DFT results

## amorphous InGaZnO4 of low density (4.75 g/cm³), O atom (bonded to 1 In, 2 Ga and 1 Zn; to 1 In and 2 Ga without the defect; 2.83 Å from the defect) at interstitial H (charge -1; as H on metal; nearest metals Ga at 1.6 Å, In at 2.9 Å, Zn at 2.9 Å, In at 3.1 Å and Zn at 3.1 Å)
LAK on r2SCAN geometries results
remark: such values missed their lab check; a learned potential made the glass; the structure isn't a minimum in HSE06; usually not the lowest form at this charge; includes a lasting rearrangement of the glass
¹⁷O quadrupole coupling C_Q (eQV_zz/h): 3.32 MHz